{"compound": "FeSeS", "space_group": "P2_13, No. 198", "system": "(001) surface, 8.3 Å slab", "method": "r2SCAN meta-GGA", "theoretical band gap [eV]": 0.8}